Ca₂InBi₅ [I4/mmm] by r2SCAN+rVV10 -> Bi–Bi nearest-neighbor distance 3.43 Å, shortest Ca–Bi bond length 3.43 Å, shortest In–Bi bond length 3.43 Å
Ca2EuV2O8 [R-3m] by DFT (r2SCAN) -> shortest V–O bond length 1.71 Å, shortest Ca–O bond length 2.27 Å, shortest Eu–O bond length 2.52 Å
ScFeCo2Sb2 [Pmn21] by DFT (r2SCAN) -> shortest Fe–Co bond length 2.42 Å, shortest Co–Sb bond length 2.48 Å, shortest Sc–Co bond length 2.59 Å
LaPtF₇ [P2₁/c] by DFT (r2SCAN) -> shortest Pt–F bond length 1.94 Å, shortest La–F bond length 2.31 Å
PtSiAs [Pbca] by DFT (r2SCAN) -> shortest Pt–Si bond length 2.38 Å, shortest Si–As bond length 2.39 Å
Ca2Ni4SnGe3 [P-4m2] by DFT (r2SCAN) -> shortest Ni–Ge bond length 2.36 Å, shortest Ni–Sn bond length 2.50 Å, shortest Ca–Ni bond length 3.14 Å
Cs₂SrU₂S₇ [I4/mmm] by r2SCAN+rVV10 -> shortest U–S bond length 2.46 Å, shortest Sr–S bond length 3.44 Å, shortest Cs–S bond length 3.53 Å
NaLi₂PuBr₈ [P1̄] by r2SCAN+rVV10 -> shortest Li–Br bond length 2.45 Å, shortest Pu–Br bond length 2.66 Å, shortest Na–Br bond length 2.84 Å